Calculations on the recoil ejection of GeCl from the surface of Si0.5Ge0.5(100)-(2×1):Cl surface with one Cl bonded to each dimer atom (kick 25° from the outward normal at a random open azimuth to the group GeCl as a whole, which has 2 Ge-Ge and 1 Ge-Si bonds to the surface and whose Ge lies 2.05 Å below the highest atom, 1.22 nm² cell at 0 K, one trajectory after a recoil of 7.157 eV) with r²SCAN molecular dynamics yield a change in potential energy ΔU at t = 17.99 fs of 1.07 eV, a change in potential energy ΔU at t = 34.51 fs of 2.64 eV, a change in potential energy ΔU at t = 57.57 fs of 3.88 eV, a change in potential energy ΔU at t = 85.19 fs of 4.45 eV, a change in potential energy ΔU at t = 113.01 fs of 4.88 eV and a change in potential energy ΔU at t = 148.78 fs of 5.18 eV.
Calculations on the aqueous [CoI(H2O)5]⁺ ion (spin-3/2 octahedral complex) with B3LYP-D4/C-PCM with no outer waters yield a bond length d(Co-I) of 2.774 Å, a shortest Co–OH2 bond length of 2.125 Å and a longest Co–water bond distance of 2.159 Å.
Calculations on O-deficient, Y-doped monoclinic HfO2 (P21/c), 6.25% of cation sites holding Y and 1.56% of O sites empty for charge neutrality (on a (001) polar-phase template at 0% epitaxial strain, in its own energetically favored orientation, one Hf30Y2O63 quasirandom configuration) with DFT-PBEsol (remark: not checked against measurements) yield a mean static dielectric constant at fixed strain of 18.0, a static κ normal to the film at fixed strain, long axis out-of-plane, 2-fold axis in-plane of 15.3, a tr(ε∞)/3 of 4.91, a lowest principal static κ at fixed strain of 15.0, a middle principal static relative permittivity at fixed strain of 19.3 and an ε_max^S (static, largest principal value) of 19.8.
Calculations on Ti-doped Ta(110) (one substitutional dopant, site 4.6 Å below the surface) with RPBE on rescaled rev-vdW-DF2 geometries (remark: the same calculation in rev-vdW-DF2 missed its lab check on pure metals) yield an energy to replace one tantalum atom with titanium using the elemental solids as reservoirs of 0.16 eV.
With RPBE-D3//r²SCAN+rVV10, we obtain for AlMe2Cl adsorbed on chlorinated monoclinic HfO2(-111), with 2.3 terminal Cl and 6.9 bridging Cl per nm² (molecular adsorption, coverage 0.76 nm⁻²) (remark: not checked against measurements) a binding energy relative to ½ (Me2AlCl)2 in the gas phase (negative = more stable than the free molecule) of -0.08 eV.
With ωB97M-V/C-PCM//B3LYP-D4, we obtain for the aqueous cleavage of the Si-O bond of Si(OH)2-O in the ring Si(OH)2O(SiH2O)3 (a cluster model of SiO2) by acid hydrolysis with H3O⁺ (explicit solvation by 3 further H2O, 1 mol dm⁻³ etchant, by an associative mechanism) (remark: this method missed its lab check; the change with temperature is unreliable; probably too high, as the hydronium must stay beside the bond) a log10 of the per-bond transition state theory rate in s⁻¹ at 80 °C in 1 M etchant of -3.4 and a log10 of the per-bond transition state theory rate in s⁻¹ at 160 °C in 1 M etchant of -2.4.
With optB88-vdW//rev-vdW-DF2, we obtain for the H-transfer step from adsorbed CCHCHCHC to the Rh(211) surface, CCHCHCHC* → CCHCHCC* + H* (remark: the same calculation in rev-vdW-DF2 missed its lab check) a transition-state energy relative to the adsorbed reactant of 1.15 eV.
With HSE06 at r²SCAN's lattice, we obtain for a N_Si center in c-Si (charge +1, Td symmetry, atom: the defect's N, with 4 Si as neighbours) an ωE (stiffest axis, all other atoms clamped, 64-site cell, 1 k-point) of 441 cm^-1.
Calculations on the (110) surface of tetragonal (P42/nmc) Hf0.5Zr0.5O2 (indexed on the primitive cell, bare, lowest termination found) with r²SCAN+rVV10 (remark: not checked against measurements) yield a surface energy of 1.99 J/m².
Calculations on polar orthorhombic Hf0.5Zr0.5O2 containing Ge on 3.12% of cation sites and uncompensated V_O on 3.12% of O sites (cell relaxed to zero stress, single Zr16Hf15GeO62 SQS, all units switched together via the tetragonal structure) with r²SCAN+rVV10 (remark: this method missed its lab check; real films switch at far lower fields) yield a forward-switching intrinsic Ec, from the steepest gradient of the energy–polarization path of 11.3 MV/cm and an ideal coercive field from the steepest point of the switching energy profile, backward of 6.4 MV/cm.
With r²SCAN-D4//ωB97X-D3(BJ), we obtain for the gas-phase dissociation CoCl2(py) → CoCl(py) + Cl (py: pyridine) (remark: not checked against measurements) a bond dissociation energy at 0 K of 3.70 eV.
Calculations on a stack of MoS2, MoS2 and WS2 (bottom to top) in AbA CaC BcB stacking (anion positions in capital letters, lowest plane first, strained to remove the lattice mismatch) with r²SCAN+rVV10 (remark: not checked against measurements) yield a layer-resolved CBM weight (layer 2, numbered bottom to top) of 100 % and a layer-resolved CBM weight (layer 3, numbered bottom to top) of 0.00 %.
Calculations on the gas-phase dissociative ionization e⁻ + Ru(CO)(PH3) → Ru(CO) + PH3⁺ + 2 e⁻ with r²SCAN-D4//ωB97X-D3(BJ) (remark: not checked against measurements; a ground state's spin is unsure) yield a thermodynamic threshold energy at 0 K of 11.04 eV.
Calculations on a Zn atom (bonded to 5 O; 3.95 Å from the defect) at an O vacancy (charge +2; the missing O was bonded to 1 In and 2 Ga; nearest metals Ga at 2.2 Å, In at 2.6 Å, Ga at 3.0 Å, Zn at 3.4 Å and In at 3.5 Å) in amorphous multicomponent oxide with In, Ga and Zn cations in a mole ratio of 1:3:2 with DFT-r2SCAN (remark: not checked against measurements; a learned potential made the glass; includes a lasting rearrangement of the glass; without the cell's charged background, about 0.2 eV higher per unit of positive charge; with the core hole its sign may differ) yield an initial-state Zn 1s binding energy relative to the average for zinc in the defect-free film of 0.29 eV and a ΔEB(Zn 1s, initial state) with respect to the same site in the defect-free cell of 0.15 eV.
Calculations on a Zn atom (with a share of the trapped electrons; neighbours O at 2.06 and 2.08 Å; nearest metal Zn at 2.53 Å; 1.34 Å from the defect) at an O vacancy holding one H (charge -1; as H on metal; the missing O was bonded to 2 Ga and 2 Zn; nearest metals Zn at 1.3 Å, Zn at 1.6 Å, Ga at 2.3 Å, In at 2.8 Å and Ga at 3.2 Å) in amorphous InGaZnO4 (cooled at 3 K/ps) with LAK on r²SCAN geometries (remark: such values missed their lab check; a learned potential made the glass; it may ionize in a larger cell; metals trap two of the electrons, and in HSE06 such forms are almost never as stable as charge +1; the sign means little, as η is near 1) yield a ⁶⁷Zn quadrupole coupling C_Q (eQV_zz/h) of 23.5 MHz and an EFG tensor asymmetry of 0.96.
With r²SCAN-D4//ωB97X-D3(BJ), we obtain for the gas-phase ion-pair formation e⁻ + Zr(NEt2) → Zr⁻ + NEt2⁺ (rearranged) + e⁻ (remark: not checked against measurements; a ground state's spin is unsure; an atom's spin-orbit lowering may be too small) a thermodynamic threshold energy at 0 K of 7.95 eV.
With HISS, we obtain for a Si dangling bond (backed by three O) with added SH near the interface of SiO2 on the polar faces of 4H-SiC (depth 4.6 Å in a-SiO2 from interface 1, on Si-face 4H-SiC (0001)) (remark: one site in one model; shallow levels aren't counted; a lower structure may be missing) a thermodynamically stable charge state over the entire 4H-SiC band gap of 0.00 e.
With r²SCAN-D4//PBE0-D3(BJ), we obtain for the gas-phase reaction [BCl2(NEt2)]2 → 2 BCl2(NEt2) (remark: not checked against measurements) a reaction enthalpy for dissociation at 298 K of 23.4 kJ mol⁻¹.
With DFT (LDA), we obtain for (La, Ta) co-doped monoclinic HfO2 (P21/c) with 12.5% La and 12.5% Ta on the cation sites (zero external stress, random alloy modelled by one Hf24La4Ta4O64 SQS) (remark: not checked against measurements) a shortest pseudocubic lattice parameter of 5.103 Å, a second-longest pseudocubic lattice parameter of 5.214 Å and a longest pseudocubic axis of 5.228 Å.
Calculations on Be5Zr (P6/mmm, hexagonal) (geometry optimized at the r²SCAN level) with LAK + Boltzmann transport with a constant mean free path (remark: the same calculation in r2SCAN missed its lab check) yield a 1/(e·abs(mean RH)) at 295 K of 0.962 ×10²² cm⁻³ and a 295 K Hall mobility per nm of MFP of 3.37 cm2/V·s.
With PBE0-D4//rev-vdW-DF2, we obtain for solid Pr(C5HMe4)3 (C5HMe4 has SMILES Cc1c(C)c(C)[cH-]c1C) (R-3 phase, molecular solid, 2 formula units in each primitive cell) (remark: the same calculation in rev-vdW-DF2 missed its lab check on differences between like compounds) a sublimation energy excluding zero-point and thermal contributions of 125.0 kJ mol⁻¹, a subl. enthalpy (298 K) of 120.7 kJ mol⁻¹ and a D4 dispersion contribution to the static sublimation energy of 144.3 kJ mol⁻¹.
Calculations on an unsupported 6-cation-layer (001) slab cleaved from ferroelectric o-ZrO2 (Pca21) (bulk polarization along c, both surfaces with 3 H2O adsorbed apiece per 27 Å² cell, surface polarity assigned as cleaved) with HSE06 on r²SCAN+rVV10 geometries (remark: the same calculation in r2SCAN+rVV10 missed its lab check; the film left that phase as it relaxed, and what it became depends on the search; rough, as the bare film leaves this phase) yield a reaction energy per H2O taken up by the bare film (negative if exothermic) of -1.048 eV.
With HSE06 on r²SCAN+rVV10 geometries, we obtain for monoclinic (P21/c) ZrO2 with C on 6.25% of the cation sites (stress-free, one quasi-random Zr30C2O64 cell) (remark: not checked against measurements) a calculated energy band gap (counting any defect levels) of 5.38 eV.
Calculations on the ligand transfer O* + NbF5 → O-NbF4* + F*, which hands F to a top Cu atom (originally bonded to 1 O) on bare Cu2O(111) (1.24 nm² cell) with transition-state theory on HSE06-D3(BJ)//r²SCAN+rVV10 (remark: not checked against measurements; a higher saddle may lie on the way; a ligand has nearly transferred in the adsorbed state; a lower path may exist; a spin crossing wasn't calculated; a surface atom is also pulled from its site; an electron probably moves on adsorption; its electronic state is in doubt; much of the barrier may be the way back from a partly reacted state; other bonds change too; the surface has already gained unpaired spins) yield a log10 of the rate coefficient in s⁻¹ for crossing the activation barrier from the adsorbed state, 150 °C of 10.9, a log10 of the rate coefficient in s⁻¹ for crossing the activation barrier from the adsorbed state, 250 °C of 11.5 and a log10 of the rate coefficient in s⁻¹ for crossing the activation barrier from the adsorbed state, 350 °C of 11.9.
With ωB97M-V//ωB97X-D3(BJ), we obtain for F atom loss from gas-phase SnFCl⁻ to give SnCl⁻ (remark: not checked against measurements) a reaction energy for dissociation at 0 K of 5.12 eV.
Calculations on [Pb(OH)3]- in aqueous media (distorted trigonal pyramidal, singlet) with B3LYP-D4/C-PCM with no outer waters yield a maximum harmonic vibrational wavenumber of 3791 cm^-1.
Calculations on an N atom (bonded to 2 C and Si, and to Si of the surface) of intact adsorbed trimethyl(pyrrolidino)silane on dried amorphous SiO2, with strained, exposed Si and 1.4 free OH per nm² (coverage 0.69 per nm²) with HSE06 ΔSCF on r²SCAN+rVV10 geometries (remark: not checked against measurements; one small patch, and a learned potential made the glass; the surface is metastable, as it has a lower form) yield a core-level N 1s binding-energy shift (relative to N bonded to 2 C and Si in gaseous SiMe3(NC4H8)) of 2.65 eV.
Calculations on NH2NH on Cp-precovered Ru(0001) (1.3 Cp/nm²) (in-plane cell area 1.59 nm²) with RPBE//rev-vdW-DF2 (remark: the same calculation in rev-vdW-DF2 missed its lab check on clean surfaces) yield a formation energy (reference species: NH3(g), H2(g)) of 1.35 eV.
With r²SCAN-D4//ωB97X-D3(BJ), we obtain for the reaction RuH2(CO)4(g) → RuH2(CO)3(g) + CO(g) (remark: not checked against measurements) a bond dissociation energy at 0 K of 1.71 eV.
With PBEsol + Boltzmann transport with a constant mean free path, we obtain for Pd2CaP2 (I4/mmm, tetragonal) (geometry optimized at the r²SCAN level) (remark: not checked against measurements) a transverse Lorentz-force magnetoresistance Δρ/ρ (mean over three axes, B × MFP = 100 T nm) of 0.29 %, a transverse Lorentz-force magnetoresistance Δρ/ρ (mean over three axes, B × MFP = 1000 T nm) of 14 %, an orbital Δρ/ρ (B ∥ I, three-axis average, Bℓ = 100 T nm) of 0.21 % and an orbital Δρ/ρ (B ∥ I, three-axis average, Bℓ = 1000 T nm) of 12 %.
Calculations on the gas-phase ion-pair dissociation e⁻ + CF3I → CF3⁺ + I⁻ + e⁻ with ωB97M-V//ωB97X-D3(BJ) (remark: not checked against measurements) yield a thermodynamic threshold energy at 0 K of 8.26 eV.
Calculations on a free-standing 1.7 nm thick (001) film of TiSi2 (Fddd) (with a the shortest axis and c the longest, 8 atomic layers, with 5.1 F atoms/nm² adsorbed in an ordered layer on the top face) with DFT-r2SCAN yield a density of states at the Fermi energy per conductor atom of 0.340 states/(eV atom).